Task: estimate the HSE06 on r2SCAN geometries result for a Zn atom (bonded to 3 O; to 4 O without the defect; 2.78 Å from the defect) at an O vacancy (charge 0; the missing O was bonded to 1 In and 3 Zn; nearest metals Zn at 1.8 Å, Zn at 1.9 Å, In at 2.2 Å, Zn at 2.8 Å and Zn at 3.4 Å) in amorphous In-Zn-O with In:Zn = 1:3 (remark: such values missed their lab check; a learned potential made the glass).
Answer: ⁶⁷Zn quadrupolar coupling constant C_Q 54.5 MHz

Q: What does HSE06 on r2SCAN geometries give for a Zn atom (bonded to 4 O; 3.44 Å from the defect) (the lower in coupling of 2 such) at an O vacancy holding two H (charge +2; as one H on metal and a hydroxyl; the missing O was bonded to 2 Ga and 1 Zn; nearest metals Zn at 1.7 Å, Ga at 1.8 Å, Ga at 3.0 Å, Ga at 3.1 Å and Ga at 3.6 Å) in amorphous Ga-Zn-O with Ga:Zn = 1:1 (remark: such values missed their lab check; a learned potential made the glass; includes a lasting rearrangement of the glass)?
A: The ⁶⁷Zn quadrupolar coupling constant C_Q is 20.3 MHz.

Q: What does r2SCAN give for a Zn atom (bonded to 4 O; 3.96 Å from the defect) at an O vacancy (charge +2; the missing O was bonded to 3 In and 1 Zn; nearest metals In at 2.3 Å, In at 2.4 Å, In at 2.7 Å, Zn at 2.8 Å and Zn at 3.2 Å) in amorphous In-Zn-O with In:Zn = 1:5 (remark: such values missed their lab check; a learned potential made the glass)?
A: The ⁶⁷Zn quadrupolar coupling constant C_Q is 42.0 MHz and the EFG asymmetry parameter η is 0.65.

Task: estimate the HSE06 on r2SCAN geometries result for a Zn atom (bonded to 4 O at 1.92 to 2.09 Å) in amorphous In-Zn-O with In:Zn = 2:1 (defect-free, melt-quenched sample 4) (remark: such values missed their lab check; a learned potential made the glass).
Answer: ⁶⁷Zn quadrupolar coupling constant C_Q 32.6 MHz

Q: What does HSE06 on r2SCAN geometries give for a Zn atom (bonded to 4 O; 3.26 Å from the defect) at interstitial H (charge +1; as a hydroxyl; nearest metals Zn at 2.4 Å, Ga at 2.4 Å, In at 2.4 Å, Zn at 2.6 Å and In at 2.7 Å) in a-InGaZnO (In:Ga:Zn = 2:1:3) (remark: such values missed their lab check; a learned potential made the glass; includes a lasting rearrangement of the glass)?
A: The ⁶⁷Zn quadrupolar coupling constant C_Q is 9.8 MHz.

Task: estimate the HSE06 on r2SCAN geometries result for a Zn atom (bonded to 4 O at 1.87 to 2.14 Å) in amorphous Ga-Zn-O with Ga:Zn = 1:2 (defect-free, melt-quenched sample 7) (remark: such values missed their lab check; a learned potential made the glass; the sign means little, as η is near 1).
Answer: ⁶⁷Zn quadrupolar coupling constant C_Q -24.9 MHz

Task: estimate the r2SCAN result for a Zn atom (bonded to 4 O at 1.89 to 2.11 Å) in amorphous Ga-Zn-O with Ga:Zn = 1:5 (defect-free, melt-quenched sample 6) (remark: such values missed their lab check; a learned potential made the glass).
Answer: ⁶⁷Zn quadrupolar coupling constant C_Q 41.9 MHz and EFG asymmetry parameter η 0.59

Q: What does r2SCAN give for a Zn atom (bonded to 4 O at 1.96 to 2.07 Å) (the higher in coupling of 2 such) in a-InGaZnO (In:Ga:Zn = 1:3:6) (defect-free, melt-quenched sample 8) (remark: such values missed their lab check; a learned potential made the glass)?
A: The ⁶⁷Zn quadrupolar coupling constant C_Q is 16.1 MHz and the EFG asymmetry parameter η is 0.77.

Q: What does r2SCAN give for a Zn atom (bonded to 4 O; 3.64 Å from the defect) at an O vacancy (charge 0; the missing O was bonded to 1 Ga and 2 Zn; nearest metals Zn at 1.6 Å, Ga at 1.6 Å, Zn at 2.1 Å, Zn at 3.3 Å and Ga at 3.3 Å) in amorphous In-Ga-Zn oxide (In:Ga:Zn = 1:1:2) (remark: such values missed their lab check; a learned potential made the glass; includes a lasting rearrangement of the glass)?
A: The ⁶⁷Zn quadrupolar coupling constant C_Q is 46.0 MHz and the EFG asymmetry parameter η is 0.67.

Task: estimate the LAK on r2SCAN geometries result for a Zn atom (bonded to 4 O; 3.68 Å from the defect) at an O vacancy holding one H (charge +1; as H on metal; the missing O was bonded to 3 Ga; nearest metals Ga at 1.6 Å, Ga at 2.2 Å, Ga at 2.7 Å, Zn at 3.2 Å and Ga at 3.5 Å) in amorphous Ga-Zn-O with Ga:Zn = 2:1 (remark: such values missed their lab check; a learned potential made the glass; the sign means little, as η is near 1).
Answer: ⁶⁷Zn quadrupolar coupling constant C_Q -15.7 MHz

Q: What does LAK on r2SCAN geometries give for a Zn atom (bonded to 4 O; 2.93 Å from the defect) at interstitial H (charge -1; as a hydroxyl; nearest metals In at 2.6 Å, In at 2.6 Å, In at 2.6 Å, Ga at 2.7 Å and Zn at 2.9 Å) in amorphous In-Ga-Zn oxide (In:Ga:Zn = 5:1:6) (remark: such values missed their lab check; a learned potential made the glass; it may ionize in a larger cell; metals trap two of the electrons, and in HSE06 such forms are almost never as stable as charge +1; includes a lasting rearrangement of the glass)?
A: The ⁶⁷Zn quadrupolar coupling constant C_Q is 26.0 MHz.

Task: estimate the LAK on r2SCAN geometries result for a Zn atom (bonded to 4 O; 3.95 Å from the defect) at an O vacancy with one H 2.9 Å away (charge -1; as H on metal; the missing O was bonded to 4 Zn; the metals nearest to the vacant site are Zn at 1.5 Å, Zn at 1.6 Å, Zn at 1.8 Å, Zn at 2.3 Å and Zn at 3.2 Å) in amorphous In-Zn-O with In:Zn = 1:2 (remark: such values missed their lab check; a learned potential made the glass; it may ionize in a larger cell; metals trap two of the electrons, and in HSE06 such forms are almost never as stable as charge +1).
Answer: ⁶⁷Zn quadrupolar coupling constant C_Q -30.0 MHz

Q: What does r2SCAN give for a Zn atom (bonded to 5 O; to 4 O without the defect; 3.49 Å from the defect) at an O vacancy (charge 0; the missing O was bonded to 1 In and 2 Ga; nearest metals Ga at 1.1 Å, Ga at 1.7 Å, In at 2.6 Å, In at 3.0 Å and Zn at 3.3 Å) in amorphous In-Ga-Zn oxide (In:Ga:Zn = 2:1:1) (remark: such values missed their lab check; a learned potential made the glass)?
A: The ⁶⁷Zn quadrupolar coupling constant C_Q is -31.0 MHz and the EFG asymmetry parameter η is 0.55.

Task: estimate the HSE06 on r2SCAN geometries result for a Zn atom (bonded to 5 O; 3.17 Å from the defect) at an O vacancy holding one H (charge -1; as H on metal; the missing O was bonded to 3 Ga; nearest metals Ga at 1.6 Å, Ga at 2.1 Å, Ga at 2.2 Å, Zn at 3.2 Å and Ga at 3.6 Å) in amorphous Ga-Zn-O with Ga:Zn = 5:1 (remark: such values missed their lab check; a learned potential made the glass; metals trap two of the electrons).
Answer: ⁶⁷Zn quadrupolar coupling constant C_Q 27.1 MHz

Task: estimate the LAK on r2SCAN geometries result for a Zn atom (bonded to 4 O; 3.93 Å from the defect) at interstitial H (charge +1; as a hydroxyl; nearest metals Zn at 2.3 Å, Ga at 2.6 Å, Ga at 2.7 Å, In at 2.9 Å and Zn at 2.9 Å) in a-InGaZnO (In:Ga:Zn = 1:1:4) (remark: such values missed their lab check; a learned potential made the glass).
Answer: ⁶⁷Zn quadrupolar coupling constant C_Q 20.2 MHz